First-principles data

Crystal & System & Theory & Remark & Passivation energy referenced to crystalline orthorhombic S8, negative when exothermic, with EF at mid-gap of amorphous InGaZnO4 [eV] & Reaction energy of defect + H2S → passivated defect + H2 (negative if exothermic), Fermi level at mid-gap of amorphous InGaZnO4 [eV] \\
\hline
an O vacancy with added S near the interface of amorphous SiO2 on amorphous InGaZnO4 (model 2) & 1.3 Å into the amorphous InGaZnO4 from interface 2 & r2SCAN meta-GGA & one site in one model; a lower structure may be missing; the passivant doesn't stay bonded at the defect; an unsure charge correction; its depth differs with its charge; not checked against measurements & -0.44 & -0.15 \\
oxygen-vacancy–sulfur complex near the interface of an amorphous Al2O3 film on amorphous InGaZnO4 & 2.4 Å from interface 1 on the amorphous InGaZnO4 side & HISS & one site in one model; a nearby site is lower; a lower state of another sort isn't counted; a lower structure may be missing; the passivant doesn't stay bonded at the defect; includes a wider rearrangement of the stack; an unsure charge correction; not checked against measurements & -3.43 & -2.94 \\